Simulation summary

When 1T-PdSe2 (started as C2/m) is calculated with PBEsol+DMFT, the largest lasting magnetic moment of any d shell in the paramagnetic regime is 0.024 μ_B, the largest instantaneous d-electron local moment is 0.952 μ_B and the mass enhancement factor is 1.035. When Fe3Si2 in R-3m is calculated with PBEsol+DMFT, the largest lasting magnetic moment of any d shell in the paramagnetic regime is 0.904 μ_B, the largest instantaneous d-electron local moment is 1.894 μ_B and the mass enhancement factor is 2.230. When ordered W0.5Mo0.5AsBr in P3m1 (-1% biaxial strain in the (0001) plane) is calculated with PBEsol+DMFT, the largest lasting magnetic moment of any d shell in the paramagnetic regime is 0.000 μ_B and the largest instantaneous d-electron local moment is 1.714 μ_B. When V5Te4 in I4/m (at 3 GPa) is calculated with PBEsol+DMFT, the largest lasting magnetic moment of any d shell in the paramagnetic regime is 1.631 μ_B, the largest instantaneous d-electron local moment is 2.448 μ_B and the mass enhancement factor is 3.363. We ran PBEsol+DMFT on Cr2NiCu in P4/mmm and found that its largest lasting magnetic moment of any d shell in the paramagnetic regime is 0.643 μ_B, its largest instantaneous d-electron local moment is 2.166 μ_B and its mass enhancement factor is 1.617. We ran PBEsol+DMFT on PbRhF6 in R-3m and found that its largest lasting magnetic moment of any d shell in the paramagnetic regime is 0.924 μ_B and its largest instantaneous d-electron local moment is 1.355 μ_B. We ran PBEsol+DMFT on NiO in R-3m (+0.75% uniaxial strain along [1-100]) and found that its largest lasting magnetic moment of any d shell in the paramagnetic regime is 1.878 μ_B and its largest instantaneous d-electron local moment is 1.908 μ_B. When Mn3Co4Al in Cmmm (+2.25% biaxial strain in the (001) plane) is calculated with PBEsol+DMFT, the largest lasting magnetic moment of any d shell in the paramagnetic regime is 3.209 μ_B and the largest instantaneous d-electron local moment is 3.442 μ_B. When Ta2VSnSe8 in P3m1 (-3% uniaxial strain along [11-20]) is calculated with PBEsol+DMFT, the largest lasting magnetic moment of any d shell in the paramagnetic regime is 1.209 μ_B, the largest instantaneous d-electron local moment is 2.135 μ_B and the mass enhancement factor is 1.722. When TiMnTe4 in C2/m is calculated with PBEsol+DMFT, the largest lasting magnetic moment of any d shell in the paramagnetic regime is 3.392 μ_B and the largest instantaneous d-electron local moment is 3.577 μ_B. We ran PBEsol+DMFT on CrRhPtPd in P4mm (+3% biaxial strain in the (100) plane) and found that its largest lasting magnetic moment of any d shell in the paramagnetic regime is 2.020 μ_B and its largest instantaneous d-electron local moment is 2.836 μ_B. When Pd3InSn2 in P-6m2 (at 1 GPa) is calculated with PBEsol+DMFT, the largest lasting magnetic moment of any d shell in the paramagnetic regime is 0.015 μ_B, the largest instantaneous d-electron local moment is 0.686 μ_B and the mass enhancement factor is 1.011. When Ta4Mn in I4/m is calculated with PBEsol+DMFT, the largest lasting magnetic moment of any d shell in the paramagnetic regime is 0.121 μ_B, the largest instantaneous d-electron local moment is 1.834 μ_B and the mass enhancement factor is 1.048. When α-Ti in P63/mmc (+0.5% biaxial strain in the (11-20) plane) is calculated with PBEsol+DMFT, the largest lasting magnetic moment of any d shell in the paramagnetic regime is 0.158 μ_B, the largest instantaneous d-electron local moment is 1.680 μ_B and the mass enhancement factor is 1.218. We ran PBEsol+DMFT on La2Fe2Ag in Cmmm and found that its largest lasting magnetic moment of any d shell in the paramagnetic regime is 0.841 μ_B, its largest instantaneous d-electron local moment is 1.971 μ_B and its mass enhancement factor is 1.908. When Mn2CoGe in P4/mmm (+3% biaxial strain in the (001) plane, other dimensions held) is calculated with PBEsol+DMFT, the largest lasting magnetic moment of any d shell in the paramagnetic regime is 2.699 μ_B and the largest instantaneous d-electron local moment is 3.083 μ_B. We ran PBEsol+DMFT on Co4Ni3Cu in P2/m (on the lattice of Co4Ni3Ag) and found that its largest lasting magnetic moment of any d shell in the paramagnetic regime is 1.211 μ_B, its largest instantaneous d-electron local moment is 1.732 μ_B and its mass enhancement factor is 2.834. When Ni9ZnBi2 in P4/mmm is calculated with PBEsol+DMFT, the largest lasting magnetic moment of any d shell in the paramagnetic regime is 0.292 μ_B, the largest instantaneous d-electron local moment is 1.008 μ_B and the mass enhancement factor is 1.858. We ran PBEsol+DMFT on Pd2NiGa in P4/mmm (remark: doubtful: differences from other cells or methods may come from unequal k-meshes, smearings or other settings) and found that its largest lasting magnetic moment of any d shell in the paramagnetic regime is 0.701 μ_B and its mass enhancement factor is 4.235. When Ti2WB2 in P4/mbm is calculated with PBEsol+DMFT, the largest lasting magnetic moment of any d shell in the paramagnetic regime is 0.092 μ_B, the largest instantaneous d-electron local moment is 1.555 μ_B and the mass enhancement factor is 1.055. When BiRuO3 in Pm-3m is calculated with PBEsol+DMFT, the largest lasting magnetic moment of any d shell in the paramagnetic regime is 0.551 μ_B, the largest instantaneous d-electron local moment is 1.391 μ_B and the mass enhancement factor is 1.756. We ran PBEsol+DMFT on Co2PtCu4 in P1 and found that its largest lasting magnetic moment of any d shell in the paramagnetic regime is 1.317 μ_B, its largest instantaneous d-electron local moment is 1.744 μ_B and its mass enhancement factor is 3.657. When Pb2Cr3As2O2 in I-4m2 (-2% biaxial strain in the (001) plane) is calculated with PBEsol+DMFT, the largest lasting magnetic moment of any d shell in the paramagnetic regime is 3.693 μ_B and the largest instantaneous d-electron local moment is 3.793 μ_B. When D019 WCo3 is calculated with PBEsol+DMFT, the largest lasting magnetic moment of any d shell in the paramagnetic regime is 0.232 μ_B, the largest instantaneous d-electron local moment is 1.462 μ_B and the mass enhancement factor is 1.525.